First-principles data

KCuAl2Se4 in Ama2 was studied in r2SCAN+rVV10, where its density-of-states mass of the electrons equals 0.25 mₑ, its electron mass in the lightest direction equals 0.24 mₑ, its electron mass in the heaviest direction equals 0.29 mₑ, its electrons' distance to the next band at their edge equals 0.46 eV, its density-of-states mass of the holes equals 2.16 mₑ and its hole mass in the lightest direction equals 0.30 mₑ.
Within r2SCAN+rVV10, Mn₃SeS₂ in Immm is found to have a density-of-states mass of the electrons of 3.41 mₑ, an electron mass in the lightest direction of 1.30 mₑ, an electron mass in the heaviest direction of 2.35 mₑ, an electrons' distance to the next band at their edge of 0.49 eV, a density-of-states mass of the holes of 0.50 mₑ and a hole mass in the lightest direction of 0.22 mₑ.
MgGa2Si2O8 in Cmce was studied in r²SCAN, where its density-of-states mass of the electrons equals 0.36 mₑ, its electron mass in the lightest direction equals 0.35 mₑ, its electron mass in the heaviest direction equals 0.38 mₑ, its electrons' distance to the next band at their edge equals 2.76 eV, its density-of-states mass of the holes equals 4.79 mₑ and its hole mass in the lightest direction equals 0.92 mₑ.
Within r²SCAN, α-SnS is found to have a density-of-states mass of the electrons of 0.43 mₑ, an electron mass in the lightest direction of 0.16 mₑ, an electron mass in the heaviest direction of 0.44 mₑ, an electrons' distance to the next band at their edge of 0.88 eV, a density-of-states mass of the holes of 0.81 mₑ and a hole mass in the lightest direction of 0.21 mₑ. In the lab, it shows an electron mass of 0.45 m_e (density-of-states, approximate) and a hole mass of 0.95 m_e (orthorhombic, density-of-states).
SnPtS in R3 was studied in r2SCAN+rVV10, where its density-of-states mass of the electrons equals 1.45 mₑ, its electron mass in the lightest direction equals 0.70 mₑ, its electron mass in the heaviest direction equals 0.98 mₑ, its electrons' distance to the next band at their edge equals 0.18 eV, its density-of-states mass of the holes equals 2.36 mₑ and its hole mass in the lightest direction equals 0.46 mₑ.
Sn₂HfS₆ in P3̄1m was studied in r2SCAN+rVV10, where its density-of-states mass of the electrons equals 2.71 mₑ, its electron mass in the lightest direction equals 0.36 mₑ, its electron mass in the heaviest direction equals 2.96 mₑ, its electrons' distance to the next band at their edge equals 1.73 eV, its density-of-states mass of the holes equals 2.16 mₑ and its hole mass in the lightest direction equals 0.36 mₑ.
PbCdI4 in P2/m was studied in r²SCAN, where its density-of-states mass of the electrons equals 0.88 mₑ, its electron mass in the lightest direction equals 0.48 mₑ, its electron mass in the heaviest direction equals 0.73 mₑ, its electrons' distance to the next band at their edge equals 1.12 eV, its density-of-states mass of the holes equals 2.18 mₑ and its hole mass in the lightest direction equals 0.87 mₑ.
Within r²SCAN, V₂SrCs₂O₇ in R3̄m is found to have a density-of-states mass of the electrons of 7.19 mₑ, an electron mass in the lightest direction of 3.98 mₑ, an electron mass in the heaviest direction of 4.86 mₑ, an electrons' distance to the next band at their edge of 0.29 eV, a density-of-states mass of the holes of 9.16 mₑ and a hole mass in the lightest direction of 6.09 mₑ.
Within r2SCAN+rVV10, ThSe2Cl2 in C2/m is found to have a density-of-states mass of the electrons of 2.01 mₑ, an electron mass in the lightest direction of 0.17 mₑ, an electron mass in the heaviest direction of 25.05 mₑ, an electrons' distance to the next band at their edge of 0.88 eV, a density-of-states mass of the holes of 5.07 mₑ and a hole mass in the lightest direction of 0.60 mₑ.
TlCuO in I-4m2 was studied in r²SCAN, where its density-of-states mass of the electrons equals 0.79 mₑ, its electron mass in the lightest direction equals 0.444 mₑ, its electron mass in the heaviest direction equals 0.68 mₑ, its electrons' distance to the next band at their edge equals 0.92 eV, its density-of-states mass of the holes equals 3.842 mₑ and its hole mass in the lightest direction equals 1.586 mₑ.
Within r2SCAN+rVV10, Pb₃O₂Br₂ in Pnma is found to have a density-of-states mass of the electrons of 0.97 mₑ, an electron mass in the lightest direction of 0.21 mₑ, an electron mass in the heaviest direction of 3.89 mₑ, an electrons' distance to the next band at their edge of 0.33 eV, a density-of-states mass of the holes of 8.35 mₑ and a hole mass in the lightest direction of 1.87 mₑ.
chalcopyrite SnZnP₂ was studied in r2SCAN+rVV10, where its density-of-states mass of the electrons equals 0.11 mₑ, its electron mass in the lightest direction equals 0.11 mₑ, its electron mass in the heaviest direction equals 0.12 mₑ, its electrons' distance to the next band at their edge equals 0.28 eV, its density-of-states mass of the holes equals 1.29 mₑ and its hole mass in the lightest direction equals 0.40 mₑ.
antifluorite Rb₂O in Fm3̄m was studied in r²SCAN, where its density-of-states mass of the electrons equals 0.37 mₑ, its electron mass in the lightest direction equals 0.37 mₑ, its electron mass in the heaviest direction equals 0.37 mₑ, its electrons' distance to the next band at their edge equals 3.16 eV, its density-of-states mass of the holes equals 15.10 mₑ and its hole mass in the lightest direction equals 4.31 mₑ.
Within r2SCAN+U, GaCrO3 in R3c is found to have a density-of-states mass of the electrons of 3.09 mₑ, an electrons' least distance to the next band, among the states near their edge of 0.38 eV, an electron mass in the lightest direction of 1.84 mₑ, an electron mass in the heaviest direction of 2.88 mₑ, an electrons' distance to the next band at their edge of 0.58 eV and a density-of-states mass of the holes of 5.42 mₑ.
Within r²SCAN, tetragonal zircon VBiO₄ is found to have a density-of-states mass of the electrons of 6.38 mₑ, an electron mass in the lightest direction of 0.56 mₑ, an electron mass in the heaviest direction of 5.88 mₑ, an electrons' distance to the next band at their edge of 0.81 eV, a density-of-states mass of the holes of 1.68 mₑ and a hole mass in the lightest direction of 0.42 mₑ.
SnGeI₄ in P2/m was studied in r²SCAN, where its density-of-states mass of the electrons equals 0.42 mₑ, its electron mass in the lightest direction equals 0.26 mₑ, its electron mass in the heaviest direction equals 1.41 mₑ, its electrons' distance to the next band at their edge equals 0.48 eV, its density-of-states mass of the holes equals 2.23 mₑ and its hole mass in the lightest direction equals 0.75 mₑ.
Ge₅Te₄Se in R3m was studied in r2SCAN+D4, where its density-of-states mass of the electrons equals 0.89 mₑ, its electrons' least distance to the next band, among the states near their edge equals 0.23 eV, its electron mass in the lightest direction equals 0.11 mₑ, its electron mass in the heaviest direction equals 0.34 mₑ, its electrons' distance to the next band at their edge equals 0.42 eV and its density-of-states mass of the holes equals 2.46 mₑ.
Within r²SCAN, Cu₂CaO₂ in I4₁/amd is found to have a density-of-states mass of the electrons of 0.27 mₑ, an electron mass in the lightest direction of 0.24 mₑ, an electron mass in the heaviest direction of 0.39 mₑ, an electrons' distance to the next band at their edge of 0.41 eV, a density-of-states mass of the holes of 3.10 mₑ and a hole mass in the lightest direction of 1.29 mₑ.
SnMg₂S₄ in I4̄ was studied in r²SCAN, where its density-of-states mass of the electrons equals 0.35 mₑ, its electron mass in the lightest direction equals 0.34 mₑ, its electron mass in the heaviest direction equals 0.43 mₑ, its electrons' distance to the next band at their edge equals 1.17 eV, its density-of-states mass of the holes equals 8.22 mₑ and its hole mass in the lightest direction equals 1.30 mₑ.
FeRbSe₂ in C2/c was studied in r2SCAN+rVV10, where its density-of-states mass of the electrons equals 4.58 mₑ, its electron mass in the lightest direction equals 2.16 mₑ, its electron mass in the heaviest direction equals 11.54 mₑ, its electrons' distance to the next band at their edge equals 0.13 eV, its density-of-states mass of the holes equals 1.74 mₑ and its hole mass in the lightest direction equals 0.63 mₑ.
ScBeLiN₂ in P3m1 was studied in r²SCAN, where its density-of-states mass of the electrons equals 5.00 mₑ, its electron mass in the lightest direction equals 0.58 mₑ, its electron mass in the heaviest direction equals 37.95 mₑ, its electrons' distance to the next band at their edge equals 3.10 eV, its density-of-states mass of the holes equals 1.29 mₑ and its hole mass in the lightest direction equals 0.54 mₑ.
Within r²SCAN, Sn₃PbSe₂S₂ in Pm is found to have a density-of-states mass of the electrons of 0.40 mₑ, an electron mass in the lightest direction of 0.18 mₑ, an electron mass in the heaviest direction of 0.38 mₑ, an electrons' distance to the next band at their edge of 0.81 eV, a density-of-states mass of the holes of 1.36 mₑ and a hole mass in the lightest direction of 0.19 mₑ.
Within r²SCAN, ZnCaAsH in P4/nmm is found to have a density-of-states mass of the electrons of 0.33 mₑ, an electron mass in the lightest direction of 0.21 mₑ, an electron mass in the heaviest direction of 0.66 mₑ, an electrons' distance to the next band at their edge of 0.77 eV, a density-of-states mass of the holes of 3.95 mₑ and a hole mass in the lightest direction of 0.58 mₑ.
InS in C2/m was studied in r²SCAN, where its density-of-states mass of the electrons equals 0.51 mₑ, its electron mass in the lightest direction equals 0.19 mₑ, its electron mass in the heaviest direction equals 0.44 mₑ, its electrons' distance to the next band at their edge equals 2.42 eV, its density-of-states mass of the holes equals 0.65 mₑ and its hole mass in the lightest direction equals 0.28 mₑ. Experiment gives InS (orthorhombic, Pnnm) an electron mass of 0.4 m_e.
Within r²SCAN, Sc₂MgO₄ in Pnma is found to have a density-of-states mass of the electrons of 2.72 mₑ, an electron mass in the lightest direction of 0.92 mₑ, an electron mass in the heaviest direction of 9.39 mₑ, an electrons' distance to the next band at their edge of 0.07 eV, a density-of-states mass of the holes of 3.29 mₑ and a hole mass in the lightest direction of 1.75 mₑ.
TiRb₂O₃ in Cmcm was studied in r²SCAN, where its density-of-states mass of the electrons equals 2.35 mₑ, its electron mass in the lightest direction equals 0.62 mₑ, its electron mass in the heaviest direction equals 8.97 mₑ, its electrons' distance to the next band at their edge equals 1.07 eV, its density-of-states mass of the holes equals 18.20 mₑ and its hole mass in the lightest direction equals 17.00 mₑ.
SrN₆ in Fddd was studied in r²SCAN, where its density-of-states mass of the electrons equals 0.98 mₑ, its electron mass in the lightest direction equals 0.59 mₑ, its electron mass in the heaviest direction equals 2.56 mₑ, its electrons' distance to the next band at their edge equals 0.62 eV, its density-of-states mass of the holes equals 15.90 mₑ and its hole mass in the lightest direction equals 2.81 mₑ.
Within r2SCAN+rVV10, GeSb2Se4 in R-3m is found to have a density-of-states mass of the electrons of 0.19 mₑ, an electron mass in the lightest direction of 0.15 mₑ, an electron mass in the heaviest direction of 0.43 mₑ, an electrons' distance to the next band at their edge of 0.64 eV, a density-of-states mass of the holes of 0.20 mₑ and a hole mass in the lightest direction of 0.19 mₑ.
Within r²SCAN, LiNbO2 in P63/mmc is found to have a density-of-states mass of the electrons of 5.50 mₑ, an electron mass in the lightest direction of 2.08 mₑ, an electron mass in the heaviest direction of 6.88 mₑ, an electrons' distance to the next band at their edge of 0.00 eV, a density-of-states mass of the holes of 0.81 mₑ and a hole mass in the lightest direction of 0.54 mₑ.
ScCoTe in F4̄3m was studied in r2SCAN+rVV10, where its density-of-states mass of the electrons equals 5.33 mₑ, its electron mass in the lightest direction equals 1.05 mₑ, its electron mass in the heaviest direction equals 1.05 mₑ, its electrons' distance to the next band at their edge equals 1.32 eV, its density-of-states mass of the holes equals 2.09 mₑ and its hole mass in the lightest direction equals 0.56 mₑ.
TaHfCuS₅ in Cmc2₁ was studied in r2SCAN+rVV10, where its density-of-states mass of the electrons equals 1.34 mₑ, its electron mass in the lightest direction equals 0.21 mₑ, its electron mass in the heaviest direction equals 8.90 mₑ, its electrons' distance to the next band at their edge equals 0.06 eV, its density-of-states mass of the holes equals 0.81 mₑ and its hole mass in the lightest direction equals 0.19 mₑ.
AlGaSe₂ in R3m was studied in r2SCAN+rVV10, where its density-of-states mass of the electrons equals 2.12 mₑ, its electron mass in the lightest direction equals 0.41 mₑ, its electron mass in the heaviest direction equals 0.87 mₑ, its electrons' distance to the next band at their edge equals 1.09 eV, its density-of-states mass of the holes equals 0.96 mₑ and its hole mass in the lightest direction equals 0.18 mₑ.